crystal, space group, functional, result
HfPd2Zn, #225, r2SCAN, colour CIELAB (L*) 64; colour CIELAB (a*) 13; colour CIELAB (b*) -1; colour CIELAB (C*) 13
Ca3Ru4Sn4, #217, r2SCAN, absorption of a small sphere in water (400 to 700 nm) 17 μm²/μm³; absorption of a small sphere in water (700 to 1350 nm) 7.2 μm²/μm³
LiTl(IO3)4, #2, r2SCAN+rVV10, "electrons per atom (filled shells, Tl 6s) 0.7; band centre from the valence band top (filled shells, Tl 6s) -5.78 eV; electrons per atom (filled shells, Tl 6p) 0.7; band centre from the valence band top (filled shells, Tl 6p) -3.87 eV; electrons per atom (filled shells, I 5p) 2.2; band centre from the valence band top (filled shells, I 5p) -5.00 eV"
Cu3Au8Al2, #12, r2SCAN, interband ε2 (3 eV) 11; interband ε2 (5 eV) 5.0
La3MgGaSe7, P63, r2SCAN+rVV10 shifted to the HSE06 gap, refractive index at long wavelengths 2.66; electronic permittivity 7.07; refractive index at 589 nm 2.86; birefringence at long wavelengths 0.017; birefringence at 589 nm 0.011; Abbe number 10
Na2LiVS4, Pmn21, r2SCAN shifted to the HSE06 gap, refractive index at 589 nm (along a) 2.63; refractive index at 589 nm (along b) 2.62; refractive index at 589 nm (along c) 2.61
Rb8CmO6, P-1, r2SCAN+rVV10, energy of formation -1.52 eV/atom
C16H12Mn3N2O16, P-1, r2SCAN+rVV10, "electrons per atom (filled shells, N 2p) 3.4; band centre from the valence band top (filled shells, N 2p) -5.54 eV; electrons per atom (filled shells, H 1s) 0.4; band centre from the valence band top (filled shells, H 1s) -7.72 eV; electrons per atom (filled shells, Mn 3d) 5.2; band centre from the valence band top (filled shells, Mn 3d) -1.68 eV"